Calculated properties

HCOOH(a) → CHOH(a) + O(a) on Ir(211) precovered with 1.6 hexafluoroacetylacetonato ligands/nm², 1.82 nm² cell, hfac: hexafluoroacetylacetonate; optB88-vdW//rev-vdW-DF2 (remark: the same calculation in rev-vdW-DF2 missed its lab check on clean surfaces' barriers); E_a from the adsorbed reactant: 0.95 eV; reverse E_a relative to isolated adsorbed products: 1.00 eV
the reaction CH3OH* → CH2OH* + H* on Ru(0001) precovered with 9.8 CO per nm², 1.02 nm² cell; optB88-vdW//rev-vdW-DF2 (remark: the same calculation in rev-vdW-DF2 missed its lab check on clean surfaces' barriers); E_a from the adsorbed reactant: 1.29 eV; reverse E_a relative to isolated adsorbed products: 0.95 eV; change in transition-state energy from the clean surface, with both energies relative to the gas: 0.19 eV